Computed values

Ag2AlAsS4 (P1), +0.8% biaxial strain in the (001) plane by PET-MAD-S 1.6 (machine-learned potential) => frequency of the lowest Γ-point optical mode (negative values denote imaginary frequencies) 30.76 cm⁻¹